Relaxed structures from a DFT study of Pd on Zr's site in HfZrO4 (P21)

They can include metastable forms and reference structures, such as a clean host or a free molecule. Learned potentials proposed many of the starting structures, and made any amorphous part.

A periodic cell (Hf16O64PdZr15, charge -4), relaxed in DD-RSH-CAM with forces of up to 0.16 eV/Å left:
96
Lattice="-0.0046 0 10.5321 10.0993 0 5.2652 -0.0023 10.1551 5.266" pbc="T T T"
O 1.971 0.028 2.096
O 2.913 3.437 3.52
O 5.208 1.284 3.839
O 0.168 6.411 3.8
O 0.094 1.227 3.987
O 7.834 0.785 4.504
O 2.85 5.849 4.538
O 2.879 0.725 4.575
Hf 3.857 2.557 5.06
Hf 6.226 0.012 5.449
Hf 1.136 0.068 5.401
Hf 1.198 5.066 5.423
O 2.126 8.183 5.863
O 2.199 3.282 6.03
O 7.225 3.255 5.993
O 9.709 1.127 6.416
O 4.889 6.336 6.428
O 4.857 1.266 6.469
O 4.878 3.814 6.725
O 2.159 0.741 7.196
O 7.189 0.713 7.203
O 2.189 5.787 7.199
O 7.249 5.808 7.186
Zr 6.218 2.517 7.743
Zr 6.239 7.589 7.729
Zr 1.224 7.672 7.692
Zr 1.184 2.564 7.77
Zr 3.848 0.009 8.052
Zr 8.98 0.06 8.061
Zr 8.973 5.029 8.053
Zr 3.846 5.069 8.094
Zr 3.836 10.11 8.078
O 2.889 3.228 8.646
O 7.874 3.276 8.611
O 2.953 8.229 8.598
O 7.897 8.379 8.6
O 0.163 1.315 9.147
O 5.191 1.265 9.099
O 5.212 6.341 9.066
O 0.153 6.388 9.071
O 0.258 3.837 9.337
O 0.186 8.883 9.312
O 5.218 8.899 9.342
O 5.221 3.81 9.384
O 10.088 3.969 9.49
O 2.864 0.662 9.837
O 7.827 0.771 9.786
O 2.821 5.887 9.777
O 7.861 5.876 9.805
Hf 8.954 2.532 10.346
Hf 8.915 7.604 10.35
Hf 3.84 2.482 10.426
Hf 3.851 7.597 10.369
Hf 6.259 5.044 10.71
Hf 1.162 5.136 10.745
O 2.186 8.423 11.21
O 7.229 8.369 11.222
O 7.309 3.304 11.285
O 2.538 3.766 11.273
O 4.928 1.235 11.723
O 4.923 6.339 11.658
O 9.938 6.326 11.697
O 9.903 1.322 11.803
O 9.861 8.81 11.93
O 5.01 3.791 12.045
O 9.969 3.824 12.03
O 4.869 8.877 11.969
O 7.249 0.725 12.429
Pd 2.038 2.064 12.356
O 2.2 6.005 12.442
O 7.283 5.843 12.451
Zr 6.234 7.606 12.989
Zr 1.157 7.705 12.979
Zr 6.289 2.528 13.052
Zr 3.772 4.997 13.288
Zr 8.951 5.088 13.323
Zr 8.911 0.05 13.36
O 7.964 3.301 13.912
O 2.864 8.38 13.853
O 7.891 8.368 13.878
O 5.195 6.339 14.319
O 5.307 3.794 14.638
O 0.138 8.939 14.586
O 5.225 8.882 14.586
O 7.898 5.843 15.085
Hf 3.863 7.581 15.586
Hf 8.917 7.639 15.594
Hf 8.979 2.578 15.702
Hf 6.242 5.054 15.971
Hf 1.139 10.146 16.034
Hf 6.222 10.134 15.95
O 7.234 8.349 16.502
O 9.929 6.455 16.994
O 9.8 3.945 17.068
O 4.858 8.857 17.218
O 9.895 8.965 17.191

A periodic cell (Hf16O64PdZr15, charge -2, net moment 2 μB), relaxed in DD-RSH-CAM with forces of up to 0.15 eV/Å left:
96
Lattice="-0.0046 0 10.5321 10.0993 0 5.2652 -0.0023 10.1551 5.266" pbc="T T T"
O 2.192 0.425 1.916
Pd 1.312 2.344 2.366
O 2.935 3.306 3.4
O 5.237 1.274 3.848
O 0.17 6.385 3.816
O 0.144 1.263 3.912
O 0.009 3.936 4.199
O 7.888 0.753 4.543
O 2.843 5.825 4.549
O 2.876 0.725 4.562
Hf 3.855 2.538 5.074
Hf 1.161 0.037 5.419
Hf 1.167 5.07 5.43
O 2.161 8.266 5.928
O 2.186 3.283 5.986
O 7.213 3.256 5.972
O 9.882 1.214 6.435
O 4.881 6.341 6.442
O 4.87 1.262 6.47
O 4.875 3.814 6.698
O 2.18 0.74 7.182
O 7.236 0.733 7.185
O 2.182 5.803 7.192
O 7.241 5.809 7.175
Zr 6.224 2.53 7.726
Zr 1.196 7.62 7.718
Zr 6.25 7.588 7.734
Zr 1.184 2.548 7.751
Zr 3.857 0.004 8.064
Zr 8.951 0.033 8.071
Zr 8.95 5.041 8.052
Zr 3.852 5.075 8.066
Zr 3.888 10.116 8.091
O 2.887 3.265 8.595
O 7.874 3.271 8.614
O 2.888 8.29 8.608
O 7.9 8.378 8.61
O 0.159 1.288 9.113
O 5.212 1.263 9.104
O 5.206 6.343 9.081
O 0.153 6.361 9.088
O 0.205 3.816 9.319
O 5.224 3.814 9.348
O 0.184 8.89 9.327
O 5.221 8.874 9.361
O 7.873 0.741 9.808
O 2.828 0.777 9.821
O 2.84 5.824 9.809
O 7.861 5.881 9.799
Hf 3.876 2.546 10.37
Hf 8.927 2.535 10.359
Hf 3.851 7.589 10.37
Hf 8.912 7.609 10.353
Hf 1.164 5.058 10.738
Hf 6.242 5.071 10.699
Hf 6.232 10.153 10.712
O 2.282 3.385 11.213
O 2.196 8.392 11.235
O 7.245 8.368 11.246
O 7.268 3.308 11.269
O 4.857 1.269 11.739
O 4.9 6.347 11.695
O 9.916 6.339 11.712
O 9.911 1.294 11.759
O 4.92 3.809 11.973
O 9.947 3.814 12.012
O 4.882 8.884 11.984
O 9.914 8.862 11.958
O 7.229 0.747 12.44
O 7.253 5.826 12.446
O 2.202 5.878 12.438
Zr 6.243 2.546 13.018
Zr 1.17 7.645 12.98
Zr 6.235 7.606 13.001
Zr 8.906 0.026 13.343
Zr 3.815 5.019 13.335
Zr 8.928 5.077 13.329
O 7.919 3.289 13.902
O 2.849 8.382 13.881
O 7.902 8.364 13.881
O 5.197 6.343 14.346
O 5.263 3.806 14.612
O 0.152 8.904 14.591
O 5.212 8.885 14.612
O 7.89 5.843 15.078
Hf 3.861 7.586 15.612
Hf 8.921 7.624 15.613
Hf 8.948 2.562 15.662
Hf 6.234 5.059 15.967
Hf 1.165 10.126 15.969
Hf 6.217 10.146 15.97
O 7.25 8.367 16.513
O 9.94 6.41 16.99
O 9.788 3.909 17.102
O 4.888 8.868 17.235
O 9.922 8.928 17.215

A periodic cell (Hf16O64PdZr15, charge -2, net moment 2 μB), relaxed in HSE06:
96
Lattice="-0.0046 0 10.5321 10.0993 0 5.2652 -0.0023 10.1551 5.266" pbc="T T T"
O 2.174 0.405 1.927
Pd 1.326 2.338 2.365
O 2.958 3.287 3.377
O 0.189 6.394 3.839
O 0.168 1.273 3.929
O 5.255 1.28 3.872
O 0.04 3.926 4.173
O 2.892 0.705 4.576
O 7.903 0.728 4.557
O 2.862 5.805 4.564
Hf 3.86 2.551 5.073
Hf 1.158 0.047 5.424
Hf 1.161 5.081 5.428
Hf 6.229 0.01 5.451
O 2.144 8.254 5.914
O 7.193 3.233 5.956
O 2.168 3.261 5.967
O 9.862 1.229 6.456
O 4.851 1.27 6.492
O 4.863 6.348 6.464
O 4.854 3.82 6.675
O 2.158 0.718 7.198
O 7.213 0.71 7.203
O 2.156 5.781 7.209
O 7.222 5.785 7.195
Zr 6.22 2.545 7.728
Zr 1.181 2.565 7.748
Zr 1.19 7.636 7.718
Zr 6.245 7.602 7.733
Zr 3.861 0.019 8.068
Zr 8.952 0.049 8.072
Zr 8.962 5.05 8.057
Zr 3.854 5.09 8.067
Zr 3.893 10.134 8.092
O 2.908 3.244 8.582
O 7.899 3.247 8.599
O 2.911 8.27 8.591
O 7.923 8.356 8.593
O 0.177 1.296 9.135
O 5.23 1.271 9.129
O 5.223 6.349 9.104
O 0.172 6.368 9.112
O 0.222 3.826 9.298
O 5.238 3.822 9.328
O 0.2 8.899 9.308
O 5.241 8.884 9.339
O 7.893 0.724 9.826
O 2.844 0.753 9.836
O 2.856 5.808 9.826
O 7.883 5.859 9.812
Hf 8.917 7.623 10.35
Hf 3.874 2.558 10.373
Hf 8.937 2.551 10.356
Hf 3.86 7.603 10.368
Hf 6.215 0.003 10.706
Hf 1.157 5.072 10.741
Hf 6.235 5.085 10.699
O 2.25 3.366 11.196
O 7.228 8.348 11.233
O 2.182 8.369 11.221
O 7.25 3.287 11.251
O 9.899 6.35 11.731
O 4.882 6.356 11.717
O 4.84 1.276 11.759
O 9.894 1.303 11.779
O 4.901 3.817 11.95
O 9.894 8.872 11.936
O 9.927 3.821 11.988
O 4.863 8.89 11.961
O 7.206 0.726 12.456
O 7.23 5.804 12.462
O 2.178 5.859 12.454
Zr 6.236 2.561 13.014
Zr 6.23 7.62 13.001
Zr 1.165 7.663 12.981
Zr 8.909 0.042 13.341
Zr 3.82 5.038 13.332
Zr 8.931 5.093 13.331
O 7.94 3.266 13.882
O 7.926 8.343 13.866
O 2.872 8.359 13.867
O 5.215 6.348 14.371
O 5.279 3.818 14.589
O 0.169 8.916 14.571
O 5.231 8.893 14.593
O 7.906 5.822 15.096
Hf 3.866 7.599 15.612
Hf 8.926 7.634 15.614
Hf 8.947 2.574 15.655
Hf 6.228 5.071 15.971
Hf 1.155 10.145 15.971
O 7.232 8.345 16.497
O 9.922 6.417 17.014
O 9.771 3.912 17.079
O 4.867 8.875 17.213
O 9.903 8.935 17.191
